Calculated properties

Task: estimate the DFT-LDA result for trigonal Ta3NbW2C3 (P3m1) (P3m1-type order, 25% pairs of dissimilar atoms).
Answer: DOS near E_F (about ±0.4 eV) 0.356 states/eV per atom